tetragonal Ruddlesden-Popper Sr3Hf2O7 [I4/mmm], at 10 GPa
functional: HSE06
calculated direct gap E_g,dir: 5.483 eV